Simulation summary

- SSeZr (P2/m): PBE+D3(BJ) mean distance d_avg of the 6 nearest atoms from the Zr site 2.621 Å
- Cs2PbGeI6 (P4/mmm), at 1.5 GPa: HSE06 calculated VBM–CBM gap 1.17 eV